{"formula": "rutile germanium dioxide", "case": "ε_biax = -1% in the (100) plane", "xc": "HSE06@PBE", "theoretical smallest direct gap [eV]": 3.155, "experiment": "unstrained GeO2 (rutile, P42/mnm): band gap = 4.68 eV"}